First-principles data

formula & space group & system & functional & remark & result \\
\hline
diamond cubic Si & Fd-3m & Se on Si's site next to Zn on Si's site, charge 0, atom: Zn with 3 Si at 2.33 Å and 1 Se at 2.63 Å, part of the defect & r2SCAN ΔSCF & such values missed their lab check, which had only other elements; one k-point can split like atoms by about 0.3 eV & ΔE$_{B}$(Zn 2p) relative to Zn_Si (q = -2) 1.02 eV; Zn 2p initial-state CLS vs. Zn_Si (q = -2) 0.68 eV; final-state relaxation contribution to the Zn 2p BE shift (reference: Zn on the Si sublattice at charge -2) 0.34 eV \\
AlH$_{2}$Cl* → AlHCl* + H* on Al/Ir-terminated IrAl(110) & - & - & harmonic transition-state theory on optB88-vdW//rev-vdW-DF2 & the same calculation in rev-vdW-DF2 missed its lab check on barriers; a bond is so stretched that an adsorbate may be little more than its pieces & log10 of the forward rate constant in s⁻¹ at 200 °C 13.0; log10 of the forward rate constant in s⁻¹ at 300 °C 13.1; log10 of the forward rate constant in s⁻¹ at 400 °C 13.1; log10(k$_{rev}$/s⁻¹) at 300 °C, per site at unit coverages 10.1 \\
WC & #187 & migration of the H interstitial & r2SCAN+rVV10 on rescaled r2SCAN geometries & not checked against measurements & diffusion barrier along [001] without ZPE correction 0.71 eV; activation energy for migration parallel to [001] including r2SCAN zero-point energy 0.59 eV \\
beta-Si$_{3}$N$_{4}$ & - & point defect Ir$_{\mathrm{Si}}$ & HSE06 & the carriers may be the host's own; a charge may not be stable; a further charge may be stable & lowest stable defect charge state -5 e \\
substitutional Al on W sites at the (103)[010] symmetric tilt grain boundary of C11b-WSi$_{2}$ & - & one solute per 1.00 nm² of boundary area & PBEsol & not checked against measurements & change in Griffith work of interfacial separation per solute atom (Rice-Wang, negative if embrittling), solute at the energetically preferred site on either fracture surface -2.43 eV \\
bare platinum(111) & - & (benzene)(1,3-cyclohexadiene)ruthenium adsorbed, simulation cell cross-section 1.07 nm² & rev-vdW-DF2//r2SCAN+rVV10 & this method missed its lab check on desorption; a lower, reacted state exists; its electronic state is in doubt & adsorption energy for molecular (undissociated) adsorption, negative if favorable -1.38 eV \\
the reaction CHCHCHCC* → CHCHCH* + C2* on Al-terminated RuAl(100) & - & - & optB88-vdW//rev-vdW-DF2 & the same calculation in rev-vdW-DF2 missed its lab check; the barrier may be too low, as DFT didn't follow the whole path & forward activation barrier from the adsorbed reactant 1.08 eV \\
rutile TiO2 with 1 Al for Ti and 1 interstitial H in 8 formula units & - & lowest arrangement found, (101) film clamped to the lattice of RuO2, space group P1 & PBEsol & not checked against measurements; for one orientation of the dopants & strain energy with respect to the stress-free structure 13.6 meV per formula unit; average in-plane stress (tensile positive) -4.4 GPa; in-plane film strain due to the basal lattice mismatch (positive if tensile) -2.63 %; in-plane epitaxial strain applied through c (positive for tension) 5.41 % \\
TiN(111), with a full layer of O in the places of the next N, and H on one O in three & - & surface Ti atom (bonded to 2 O and 3 N, and to O of the adsorbate; 1.1 Å below the adsorbate-free surface's top heavy atom; one of 2 alike) beside adsorbed atomic O, coverage 1.08 per nm² & RPBE ΔSCF on r2SCAN+rVV10 geometries & its lab check passed, but had no case like this; an idealized termination; a bond of the surface opens & Ti 2p3/2 core-level shift with respect to the substrate line 0.37 eV \\
an isolated pair of neutral H and La atoms & - & lowest electronic state found, relative to the separate atoms & scalar-relativistic Hartree-Fock & not checked against measurements & interaction energy ΔE$_{int}$ at 0.05 Å 10550.5 eV; interaction energy ΔE$_{int}$ at 0.07 Å 6581.3 eV; interaction energy ΔE$_{int}$ at 0.1 Å 3819.8 eV; interaction energy ΔE$_{int}$ at 0.125 Å 2654.4 eV; interaction energy ΔE$_{int}$ at 0.15 Å 1951.4 eV; interaction energy ΔE$_{int}$ at 0.2 Å 1169.1 eV \\
beta-Ga$_{2}$O$_{3}$ & - & point defect Hg$_{\mathrm{Ga}}$, at the Ga site with 6 O neighbors (average distance 2.00 Å), spin moment 1 μB in the 0 charge state and 0 μB in the -1 charge state & HSE06 + one-dimensional multiphonon theory & depends on where the coupling is taken; such values missed their lab check badly, and real capture can be far faster & electron-capture cross section of the 0 charge state at 300 K, direct multiphonon process 1.8e-20 cm²; electron-capture cross section of the 0 charge state at 150 K, direct multiphonon process 1.4e-21 cm²; electron-capture cross section of the 0 charge state at 450 K, direct multiphonon process 1.8e-19 cm²; direct multiphonon electron capture coefficient at 300 K for the defect in charge state 0 4.1e-13 cm³/s; local Arrhenius activation energy of the electron-capture cross-section σ$_{n}$ at about 300 K, trap charge 0 before capture 0.13 eV \\
gas-phase reaction GaI → Ga + I & - & - & a collision-limit estimate on ωB97M-V//PBE0-D3(BJ) & not checked against measurements; spin-orbit coupling is treated only roughly & log10(k∞,max/s⁻¹) at 200 °C -20.6; log10(k∞,max/s⁻¹) at 300 °C -14.5; log10(k∞,max/s⁻¹) at 400 °C -10.2 \\
fluorosilicate glass (SiOF) with 7% F (modelled as Si36F8O68) & - & reaction Si-O + HF → Si-F + H-O of one molecule with one Si-O bond, at one 1.63 Å bond picked as typical, with the attacked Si bonded to 4 O, and the leaving O to 2 Si at an angle of 130° to the bond & r2SCAN+rVV10 & this method missed its lab check on reaction energies; the glass is a bond-switching model & energy of the product minus that of the free molecule plus the empty glass -0.21 eV \\
cadmium-doped wurtzite ZnO (25% of cation sites) & - & (0001) epitaxial film, +3% biaxial strain, alloy modeled by one Zn$_{36}$Cd$_{12}$O$_{48}$ SQS & PBEsol & not checked against measurements & a-axis length 3.420 Å; cell parameter c 5.126 Å \\
bare TiN(100) versus amorphous SiO2 with 4.1 OH per nm² & - & initial uptake of tricarbonyl(trimethylenemethane)ruthenium after the inhibitor (tert-butyl)(dimethylamino)dimethylsilane (100 Pa; a layer with a one-molecule gap in each cell wherever it stays), precursor at 10 Pa & transition-state theory on optB88-vdW//r2SCAN+rVV10 (no better than guessing on published processes) & r2SCAN+rVV10 missed its lab check on sticking probabilities; first steps on ideal surfaces, not a film's selectivity; one patch of a glass that a learned potential made; the limits are for a further step that takes 1 s or no time; the reference surface relaxed to a lower form; the slab has a lower form; this approach missed its lab check on selectivity; uptake on SiO2 is rough & lower bound of log10 of the TiN(100)-to-SiO$_{2}$ uptake-rate ratio at 150 °C 7.5; lower bound of log10 of the TiN(100)-to-SiO$_{2}$ uptake-rate ratio at 250 °C 3.8; lower bound of log10 of the TiN(100)-to-SiO$_{2}$ uptake-rate ratio at 350 °C 1.3; upper bound of the log10 uptake-rate ratio of TiN(100) to SiO$_{2}$ at 150 °C 11.6; upper bound of the log10 uptake-rate ratio of TiN(100) to SiO$_{2}$ at 250 °C 12.3; upper bound of the log10 uptake-rate ratio of TiN(100) to SiO$_{2}$ at 350 °C 11.3 \\
Mg/Zr co-substituted wurtzite-type AlN with cation fractions x_Mg = 25% and x_Zr = 25% and the dopants successively filling adjacent cation planes normal to [0001] & - & variable-cell relaxation to zero stress, Al$_{24}$Mg$_{12}$Zr$_{12}$N$_{48}$ supercell & LDA & - & ε$_{⊥}$^S (static, E ⊥ c) 10.64; static dielectric tensor component ε$_{33}$ at fixed strain 11.81 \\
non-crystalline HfAl$_{2}$O$_{5}$ & - & reaction Hf-O + HF → Hf-F + H-O of one molecule with one Hf-O bond, unreacted host alone, one representative scissile bond (2.29 Å), target Hf centre bound to 7 O, leaving-group O bound to 3 Hf at 94° and 103° to the scissile bond & r2SCAN+rVV10 & a learned potential made the glass & net charge on the attacked Hf by Bader partitioning 2.65 e; partial charge (Bader) on the leaving O -1.29 e \\
an isolated pair of neutral Cu and Nb atoms & - & lowest electronic state found, relative to the separate atoms & scalar-relativistic LDA & not checked against measurements & interaction energy ΔE$_{int}$ at 2.2 Å -2.611 eV \\
reaction Al(CH3CH(CH2)CH3)* + H* → Al* + CH3CH(CH3)CH3* on Al-terminated Al3Ta(110) & - & - & RPBE//rev-vdW-DF2 & this method puts whole depositions too far uphill & ΔE$_{rxn}$ (species adsorbed separately) -0.78 eV \\
gaseous ZnCl2(C2H4) & - & name: dichloro(ethylene)zinc & binary-encounter-Bethe (BEB) theory on Hartree-Fock orbitals with an ωB97M-V threshold & not checked against measurements & maximum total ionisation cross section by electron impact 13.5 Å²; E(σ$_{max}$) for electron-impact ionization 75 eV \\
freestanding Hf$_{0.5}$Zr$_{0.5}$O$_{2}$ membrane with ($\bar{1}$11) faces and 3 cation layers, derived from the monoclinic P21/c polymorph & - & layered Hf/Zr ordering, 4 adsorbed H$_{2}$O per face, 44 Å² surface cell & r2SCAN+rVV10 & not checked against measurements & mean cation–anion bond length in cation layer 1 (numbered from the surface, average of the two faces) 2.143 Å; mean cation–anion bond length in cation layer 2 (numbered from the surface, average of the two faces) 2.135 Å \\
gaseous Ti(NEt2)2 & - & name: bis(diethylamido)titanium & binary-encounter-Bethe (BEB) theory on Hartree-Fock orbitals with an ωB97M-V threshold & not checked against measurements; Hartree-Fock's electronic state may differ from DFT's & maximum total ionisation cross section by electron impact 30.1 Å²; E(σ$_{max}$) for electron-impact ionization 75 eV \\
GaMe3 adsorbed on bare Ru(0001) & - & coverage 0.99 per nm², intact & rev-vdW-DF2 & at best metastable, as a reacted form is lower in r2SCAN+rVV10 & d$_{min}$(Ga_ads-Ru_surf) 2.60 Å \\
α-cristobalite SiO$_{2}$(101) slab with single (Q3) silanols at a coverage of 4.9 nm⁻² & - & C atom (in a molecule with no bond to the surface; bonded to 2 H and 2 C) of intact adsorbed (3-aminopropyl)triethoxysilane, surface concentration Γ = 0.61 nm⁻² & PBEsol ΔSCF on r2SCAN+rVV10 geometries & its lab check passed, but had no case like this & C 1s core-electron binding energy (CEBE) from the adsorbate-free substrate's vacuum level on a scale anchored to one measured line 290.66 eV \\